Relaxed structures from a DFT study of SiCl3 adsorbed on Si-terminated PtSi(011) (axes b < a < c) precovered with 10.1 Pt per nm²

They can include metastable forms and reference structures, such as a clean host or a free molecule. Learned potentials proposed many of the starting structures, and made any amorphous part.

A slab (Cl3Pt64Si49), relaxed in rev-vdW-DF2 with the first 48 atoms held:
116
Lattice="13.2958 0 0 -5.9615 11.8844 0 0 0 25" pbc="T T F"
Si 6.135 1.099 6
Si 12.101 1.52 6
Si 1.321 4.07 6
Si 7.286 4.491 6
Si -3.494 7.041 6
Si 2.472 7.462 6
Si 4.988 10.012 6
Si -2.342 10.433 6
Pt 3.877 0.831 6.859
Pt 8.06 2.352 6.859
Pt -0.938 3.802 6.859
Pt 3.245 5.323 6.859
Pt 7.544 6.773 6.859
Pt -1.569 8.294 6.859
Pt 2.729 9.744 6.859
Pt 6.912 11.265 6.859
Pt 10.164 0.376 7.21
Pt 1.167 1.826 7.21
Pt 5.35 3.347 7.21
Pt 9.648 4.797 7.21
Pt 0.535 6.318 7.21
Pt 4.834 7.768 7.21
Pt -4.279 9.289 7.21
Pt 0.019 10.739 7.21
Si 7.906 0.108 8.069
Si 10.422 2.658 8.069
Si 3.091 3.079 8.069
Si 5.607 5.629 8.069
Si -1.723 6.051 8.069
Si 0.793 8.601 8.069
Si 6.758 9.022 8.069
Si -4.021 11.572 8.069
Si 4.608 0.151 9.099
Si 7.124 2.701 9.099
Si -0.206 3.122 9.099
Si 2.31 5.672 9.099
Si 8.275 6.093 9.099
Si -2.505 8.643 9.099
Si 3.461 9.065 9.099
Si 5.977 11.615 9.099
Pt 0.567 0.984 9.958
Pt 4.866 2.433 9.958
Pt 9.049 3.955 9.958
Pt 0.051 5.405 9.958
Pt 4.234 6.926 9.958
Pt 8.533 8.376 9.958
Pt -0.58 9.897 9.958
Pt 3.719 11.347 9.958
Pt 6.976 0.486 10.236
Pt 11.145 1.957 10.242
Pt 2.162 3.461 10.223
Pt 6.345 4.925 10.244
Pt 1.524 7.912 10.245
Pt 5.821 9.379 10.229
Pt -2.665 6.421 10.259
Pt -3.28 10.878 10.255
Si 2.927 1.284 11.089
Si -1.907 4.254 11.086
Si 6.591 7.214 11.132
Si 1.762 10.194 11.135
Si 8.88 1.688 11.227
Si 4.079 4.672 11.192
Si -0.763 7.663 11.204
Si 7.737 10.593 11.189
Si -0.449 1.174 12.308
Si 5.494 1.667 12.347
Si 8.017 4.145 12.322
Si 0.717 4.615 12.254
Si 3.232 7.193 12.323
Si 9.21 7.578 12.285
Si 4.339 10.549 12.279
Si -1.578 10.126 12.37
Pt 1.537 2.399 12.729
Pt 10.013 5.33 12.813
Pt 5.247 8.368 12.791
Pt 0.41 11.344 12.779
Pt 10.44 0.946 12.939
Pt 5.658 3.955 12.935
Pt 0.833 6.884 12.883
Pt -3.962 9.87 12.914
Pt -1.166 3.373 13.13
Pt 3.554 0.444 13.206
Pt 7.313 6.36 13.215
Pt 2.425 9.314 13.232
Pt 2.981 5.026 13.274
Pt -1.823 7.945 13.318
Pt 6.665 10.91 13.29
Pt 7.826 2.007 13.356
Pt -0.006 1.519 14.857
Si 4.401 3.83 14.946
Pt 8.505 4.422 14.91
Si -0.221 6.473 14.929
Pt 3.674 7.382 14.878
Pt -1.247 10.497 14.875
Si 9.27 0.509 15
Si 10.79 4.139 14.977
Si 8.206 9.583 14.958
Si 5.971 6.8 15.184
Si 2.324 0.818 15.258
Si 1.003 9.684 15.28
Pt 2.199 3.182 15.373
Pt 7.023 0.228 15.483
Pt 4.7 1.54 15.456
Pt 5.927 9.158 15.526
Pt -0.224 4.285 15.593
Pt -2.57 6.392 15.589
Pt 8.276 7.384 15.575
Pt 3.294 10.105 15.644
Pt 5.417 11.843 15.72
Pt -0.614 8.298 16.221
Pt -5.144 11.343 16.384
Pt 4.609 5.476 16.503
Cl 7.918 3.388 17.079
Si 6.114 2.119 17.183
Cl 5.016 3.833 18.283
Cl 6.468 0.99 18.88

A slab (Cl3Pt64Si49), relaxed in rev-vdW-DF2 with the first 48 atoms held:
116
Lattice="13.2958 0 0 -5.9615 11.8844 0 0 0 25" pbc="T T F"
Si 6.135 1.099 6
Si 12.101 1.52 6
Si 1.321 4.07 6
Si 7.286 4.491 6
Si -3.494 7.041 6
Si 2.472 7.462 6
Si 4.988 10.012 6
Si -2.342 10.433 6
Pt 3.877 0.831 6.859
Pt 8.06 2.352 6.859
Pt -0.938 3.802 6.859
Pt 3.245 5.323 6.859
Pt 7.544 6.773 6.859
Pt -1.569 8.294 6.859
Pt 2.729 9.744 6.859
Pt 6.912 11.265 6.859
Pt 10.164 0.376 7.21
Pt 1.167 1.826 7.21
Pt 5.35 3.347 7.21
Pt 9.648 4.797 7.21
Pt 0.535 6.318 7.21
Pt 4.834 7.768 7.21
Pt -4.279 9.289 7.21
Pt 0.019 10.739 7.21
Si 7.906 0.108 8.069
Si 10.422 2.658 8.069
Si 3.091 3.079 8.069
Si 5.607 5.629 8.069
Si -1.723 6.051 8.069
Si 0.793 8.601 8.069
Si 6.758 9.022 8.069
Si -4.021 11.572 8.069
Si 4.608 0.151 9.099
Si 7.124 2.701 9.099
Si -0.206 3.122 9.099
Si 2.31 5.672 9.099
Si 8.275 6.093 9.099
Si -2.505 8.643 9.099
Si 3.461 9.065 9.099
Si 5.977 11.615 9.099
Pt 0.567 0.984 9.958
Pt 4.866 2.433 9.958
Pt 9.049 3.955 9.958
Pt 0.051 5.405 9.958
Pt 4.234 6.926 9.958
Pt 8.533 8.376 9.958
Pt -0.58 9.897 9.958
Pt 3.719 11.347 9.958
Pt 6.975 0.493 10.213
Pt 11.149 1.954 10.235
Pt 2.167 3.464 10.231
Pt 1.526 7.904 10.244
Pt 5.822 9.38 10.225
Pt 6.337 4.919 10.257
Pt -2.667 6.418 10.26
Pt -3.287 10.878 10.261
Si 2.927 1.284 11.095
Si -1.907 4.25 11.088
Si 6.591 7.213 11.126
Si 1.774 10.195 11.104
Si 8.878 1.692 11.209
Si 4.091 4.656 11.222
Si -0.76 7.655 11.204
Si 7.732 10.593 11.193
Si -0.44 1.177 12.308
Si 7.98 4.153 12.316
Si 0.718 4.61 12.254
Si 3.227 7.193 12.322
Si 9.199 7.567 12.282
Si 4.328 10.549 12.28
Si 5.462 1.685 12.378
Si -1.604 10.094 12.355
Pt 1.549 2.399 12.743
Pt 0.38 11.342 12.707
Pt 9.994 5.308 12.807
Pt 5.247 8.374 12.779
Pt 10.438 0.949 12.921
Pt 0.829 6.879 12.891
Pt -3.98 9.859 12.918
Pt 5.631 3.956 13.021
Pt -1.169 3.368 13.135
Pt 3.548 0.414 13.206
Pt 7.307 6.358 13.212
Pt 2.395 9.322 13.21
Pt 7.811 2.006 13.32
Pt 2.98 5.028 13.291
Pt -1.848 7.912 13.31
Pt 6.657 10.918 13.291
Pt 3.64 7.393 14.839
Pt -1.195 10.412 14.813
Pt -0.022 1.514 14.854
Pt 8.479 4.405 14.906
Si -0.262 6.448 14.915
Si 9.276 0.485 14.969
Si 10.755 4.085 14.985
Si 8.189 9.608 14.974
Si 4.375 3.996 15.104
Si 2.326 0.854 15.241
Si 5.953 6.797 15.167
Si 1.015 9.556 15.313
Pt 6.993 0.165 15.359
Pt 4.682 1.669 15.381
Pt 2.18 3.209 15.384
Pt 5.907 9.154 15.501
Pt -0.257 4.27 15.601
Pt -2.606 6.352 15.576
Pt 8.26 7.397 15.56
Pt 3.284 10.093 15.628
Pt 5.408 11.839 15.745
Pt -0.644 8.238 16.254
Pt -5.122 11.374 16.395
Pt 4.601 5.653 16.633
Si 6.39 1.763 16.933
Cl 7.699 3.507 17.087
Cl 4.671 4.774 18.733
Cl 6.229 1.263 18.913

A slab (Cl3Pt64Si49), relaxed in rev-vdW-DF2 with the first 48 atoms held:
116
Lattice="13.2958 0 0 -5.9615 11.8844 0 0 0 25" pbc="T T F"
Si 6.135 1.099 6
Si 12.101 1.52 6
Si 1.321 4.07 6
Si 7.286 4.491 6
Si -3.494 7.041 6
Si 2.472 7.462 6
Si 4.988 10.012 6
Si -2.342 10.433 6
Pt 3.877 0.831 6.859
Pt 8.06 2.352 6.859
Pt -0.938 3.802 6.859
Pt 3.245 5.323 6.859
Pt 7.544 6.773 6.859
Pt -1.569 8.294 6.859
Pt 2.729 9.744 6.859
Pt 6.912 11.265 6.859
Pt 10.164 0.376 7.21
Pt 1.167 1.826 7.21
Pt 5.35 3.347 7.21
Pt 9.648 4.797 7.21
Pt 0.535 6.318 7.21
Pt 4.834 7.768 7.21
Pt -4.279 9.289 7.21
Pt 0.019 10.739 7.21
Si 7.906 0.108 8.069
Si 10.422 2.658 8.069
Si 3.091 3.079 8.069
Si 5.607 5.629 8.069
Si -1.723 6.051 8.069
Si 0.793 8.601 8.069
Si 6.758 9.022 8.069
Si -4.021 11.572 8.069
Si 4.608 0.151 9.099
Si 7.124 2.701 9.099
Si -0.206 3.122 9.099
Si 2.31 5.672 9.099
Si 8.275 6.093 9.099
Si -2.505 8.643 9.099
Si 3.461 9.065 9.099
Si 5.977 11.615 9.099
Pt 0.567 0.984 9.958
Pt 4.866 2.433 9.958
Pt 9.049 3.955 9.958
Pt 0.051 5.405 9.958
Pt 4.234 6.926 9.958
Pt 8.533 8.376 9.958
Pt -0.58 9.897 9.958
Pt 3.719 11.347 9.958
Pt 6.98 0.487 10.242
Pt 2.153 3.45 10.239
Pt 6.347 4.937 10.232
Pt -2.657 6.425 10.228
Pt 1.523 7.893 10.245
Pt 5.818 9.385 10.22
Pt -3.284 10.877 10.248
Pt 11.152 1.963 10.252
Si 2.909 1.282 11.131
Si -1.882 4.248 11.1
Si 6.579 7.221 11.131
Si 1.751 10.191 11.098
Si 8.894 1.694 11.232
Si 4.063 4.68 11.19
Si -0.743 7.637 11.201
Si 7.726 10.61 11.176
Si -0.419 1.223 12.341
Si 5.511 1.635 12.284
Si 8.056 4.149 12.339
Si 0.747 4.649 12.31
Si 3.217 7.198 12.332
Si 9.124 7.562 12.291
Si -1.617 10.127 12.313
Si 4.353 10.597 12.277
Pt 1.581 2.423 12.813
Pt 10.047 5.371 12.754
Pt 5.225 8.396 12.768
Pt 0.376 11.328 12.771
Pt 10.472 0.994 12.948
Pt 5.677 3.904 12.869
Pt -3.999 9.837 12.903
Pt 0.84 6.934 12.954
Pt 3.602 0.415 13.222
Pt -1.157 3.426 13.211
Pt 7.221 6.332 13.221
Pt 2.419 9.394 13.197
Pt 3.017 5.01 13.295
Pt -1.86 7.962 13.279
Pt 6.685 10.937 13.279
Pt 7.828 1.994 13.371
Pt 8.448 4.387 14.841
Pt 3.582 7.479 14.809
Si 4.617 3.58 14.927
Pt -1.225 10.361 14.868
Si 9.239 0.601 15.018
Pt 0.019 1.708 14.993
Si -0.42 6.761 14.956
Si 8.209 9.475 14.958
Si 10.713 3.943 15.067
Si 2.282 0.894 15.224
Si 5.832 6.677 15.265
Si 1.049 9.741 15.276
Pt 6.985 0.224 15.449
Pt -2.68 6.251 15.425
Pt 2.309 3.278 15.535
Pt 5.898 9.105 15.458
Pt 11.394 0.009 15.606
Pt 4.602 1.377 15.582
Pt -0.139 4.501 15.566
Pt 8.16 7.257 15.579
Pt 3.336 10.166 15.61
Pt 4.199 5.336 16.293
Pt -5.193 11.336 16.262
Pt -0.418 8.434 16.507
Si 0.581 5.106 17.64
Cl 2.506 5.927 18.158
Cl -0.514 6.844 18.449
Cl 0.267 3.714 19.13

A slab (Cl3Pt64Si49), relaxed in rev-vdW-DF2 with the first 48 atoms held:
116
Lattice="13.2958 0 0 -5.9615 11.8844 0 0 0 25" pbc="T T F"
Si 6.135 1.099 6
Si 12.101 1.52 6
Si 1.321 4.07 6
Si 7.286 4.491 6
Si -3.494 7.041 6
Si 2.472 7.462 6
Si 4.988 10.012 6
Si -2.342 10.433 6
Pt 3.877 0.831 6.859
Pt 8.06 2.352 6.859
Pt -0.938 3.802 6.859
Pt 3.245 5.323 6.859
Pt 7.544 6.773 6.859
Pt -1.569 8.294 6.859
Pt 2.729 9.744 6.859
Pt 6.912 11.265 6.859
Pt 10.164 0.376 7.21
Pt 1.167 1.826 7.21
Pt 5.35 3.347 7.21
Pt 9.648 4.797 7.21
Pt 0.535 6.318 7.21
Pt 4.834 7.768 7.21
Pt -4.279 9.289 7.21
Pt 0.019 10.739 7.21
Si 7.906 0.108 8.069
Si 10.422 2.658 8.069
Si 3.091 3.079 8.069
Si 5.607 5.629 8.069
Si -1.723 6.051 8.069
Si 0.793 8.601 8.069
Si 6.758 9.022 8.069
Si -4.021 11.572 8.069
Si 4.608 0.151 9.099
Si 7.124 2.701 9.099
Si -0.206 3.122 9.099
Si 2.31 5.672 9.099
Si 8.275 6.093 9.099
Si -2.505 8.643 9.099
Si 3.461 9.065 9.099
Si 5.977 11.615 9.099
Pt 0.567 0.984 9.958
Pt 4.866 2.433 9.958
Pt 9.049 3.955 9.958
Pt 0.051 5.405 9.958
Pt 4.234 6.926 9.958
Pt 8.533 8.376 9.958
Pt -0.58 9.897 9.958
Pt 3.719 11.347 9.958
Pt 6.963 0.471 10.247
Pt 11.155 1.963 10.246
Pt -2.657 6.39 10.238
Pt 5.816 9.406 10.222
Pt 2.168 3.465 10.257
Pt 6.334 4.944 10.294
Pt 1.536 7.91 10.259
Pt -3.3 10.87 10.286
Si 2.915 1.29 11.096
Si -1.856 4.225 11.149
Si 6.582 7.249 11.097
Si 8.88 1.688 11.197
Si 4.085 4.683 11.232
Si -0.744 7.62 11.169
Si 1.713 10.2 11.168
Si 7.729 10.606 11.2
Si -1.607 10.106 12.232
Si -0.42 1.294 12.263
Si 8.033 4.188 12.259
Si 0.772 4.625 12.288
Si 3.201 7.292 12.306
Si 9.247 7.587 12.263
Si 4.288 10.621 12.292
Si 5.542 1.695 12.418
Pt 1.617 2.401 12.823
Pt 10.057 5.32 12.786
Pt 5.252 8.433 12.753
Pt 10.433 1.022 12.941
Pt 0.797 6.906 12.933
Pt 0.342 11.26 12.908
Pt 5.678 4.034 13.016
Pt -4.035 9.865 12.993
Pt 3.647 0.367 13.129
Pt 7.372 6.381 13.155
Pt -1.847 8.006 13.231
Pt 7.809 2.086 13.314
Pt -1.1 3.38 13.259
Pt 3.039 5.179 13.308
Pt 2.414 9.378 13.27
Pt 6.65 11.083 13.264
Pt 8.506 4.368 14.834
Pt 4.782 2.257 14.925
Pt 3.746 7.555 14.91
Si 9.141 0.795 15.03
Pt 0.172 1.623 15.045
Si -0.283 6.722 15.048
Si 6.13 7.271 14.957
Si 2.573 1.278 15.124
Si 10.741 3.95 15.122
Si 0.717 10.18 15.147
Si 8.042 10.249 15.079
Si 4.389 4.557 15.248
Pt 8.485 7.932 15.253
Pt 2.224 3.584 15.438
Pt -2.626 6.342 15.401
Pt 5.769 9.55 15.439
Pt 6.881 0.627 15.498
Pt -0.271 4.498 15.611
Pt 3.086 10.403 15.647
Pt 11.272 0.31 15.652
Pt -1.082 8.831 15.717
Pt -1.593 11.473 15.691
Pt -4.287 11.612 16.589
Pt 5.32 6.033 16.677
Si 8.592 7.89 17.518
Cl -3.315 6.719 18.527
Cl 6.75 7.247 18.494
Cl -4.443 9.803 18.5

A slab (Cl3Pt64Si49), relaxed in rev-vdW-DF2 with the first 48 atoms held:
116
Lattice="13.2958 0 0 -5.9615 11.8844 0 0 0 25" pbc="T T F"
Si 6.135 1.099 6
Si 12.101 1.52 6
Si 1.321 4.07 6
Si 7.286 4.491 6
Si -3.494 7.041 6
Si 2.472 7.462 6
Si 4.988 10.012 6
Si -2.342 10.433 6
Pt 3.877 0.831 6.859
Pt 8.06 2.352 6.859
Pt -0.938 3.802 6.859
Pt 3.245 5.323 6.859
Pt 7.544 6.773 6.859
Pt -1.569 8.294 6.859
Pt 2.729 9.744 6.859
Pt 6.912 11.265 6.859
Pt 10.164 0.376 7.21
Pt 1.167 1.826 7.21
Pt 5.35 3.347 7.21
Pt 9.648 4.797 7.21
Pt 0.535 6.318 7.21
Pt 4.834 7.768 7.21
Pt -4.279 9.289 7.21
Pt 0.019 10.739 7.21
Si 7.906 0.108 8.069
Si 10.422 2.658 8.069
Si 3.091 3.079 8.069
Si 5.607 5.629 8.069
Si -1.723 6.051 8.069
Si 0.793 8.601 8.069
Si 6.758 9.022 8.069
Si -4.021 11.572 8.069
Si 4.608 0.151 9.099
Si 7.124 2.701 9.099
Si -0.206 3.122 9.099
Si 2.31 5.672 9.099
Si 8.275 6.093 9.099
Si -2.505 8.643 9.099
Si 3.461 9.065 9.099
Si 5.977 11.615 9.099
Pt 0.567 0.984 9.958
Pt 4.866 2.433 9.958
Pt 9.049 3.955 9.958
Pt 0.051 5.405 9.958
Pt 4.234 6.926 9.958
Pt 8.533 8.376 9.958
Pt -0.58 9.897 9.958
Pt 3.719 11.347 9.958
Pt 6.981 0.493 10.241
Pt 11.144 1.958 10.242
Pt 2.156 3.445 10.235
Pt -2.663 6.429 10.224
Pt 1.525 7.9 10.232
Pt 5.82 9.387 10.22
Pt -3.288 10.862 10.248
Pt 6.351 4.947 10.264
Si 2.916 1.272 11.104
Si -1.9 4.251 11.098
Si 6.599 7.231 11.13
Si 1.754 10.191 11.101
Si 8.879 1.708 11.246
Si 4.075 4.671 11.195
Si -0.763 7.652 11.188
Si 7.742 10.587 11.191
Si -0.446 1.206 12.299
Si 5.543 1.648 12.28
Si 0.735 4.593 12.264
Si 3.206 7.149 12.313
Si 9.143 7.599 12.339
Si -1.611 10.118 12.339
Si 4.3 10.567 12.275
Si 8.058 4.168 12.376
Pt 5.191 8.37 12.74
Pt 1.566 2.388 12.794
Pt 10.062 5.388 12.767
Pt 0.381 11.324 12.754
Pt 10.433 0.956 12.946
Pt 5.678 3.913 12.912
Pt 0.834 6.875 12.864
Pt -3.986 9.887 12.969
Pt 3.612 0.455 13.195
Pt -1.167 3.37 13.17
Pt 2.377 9.326 13.195
Pt 2.999 4.959 13.292
Pt 7.234 6.37 13.257
Pt -1.844 7.936 13.287
Pt 6.634 10.941 13.264
Pt 7.836 2.015 13.401
Pt 3.566 7.385 14.789
Pt -1.283 10.393 14.829
Pt -0.014 1.592 14.943
Si 4.555 3.472 14.918
Pt 8.489 4.474 14.868
Si -0.257 6.575 14.917
Si 9.249 0.504 15.014
Si 8.056 9.717 14.973
Si 10.725 3.95 15.054
Si 2.27 0.941 15.184
Si 5.892 6.66 15.275
Si 0.979 9.589 15.294
Pt 6.987 0.101 15.408
Pt 5.827 9.042 15.394
Pt 2.234 3.309 15.516
Pt -2.573 6.258 15.528
Pt 4.598 1.295 15.619
Pt -0.249 4.376 15.557
Pt 8.3 7.428 15.561
Pt 3.283 10.073 15.606
Pt 5.421 11.789 15.687
Pt 4.279 5.284 16.238
Pt -0.627 8.29 16.352
Pt -5.107 11.453 16.477
Si 9.019 7.967 17.658
Cl -2.283 8.512 18.307
Cl 8.116 9.837 18.407
Cl 8.454 6.642 19.136
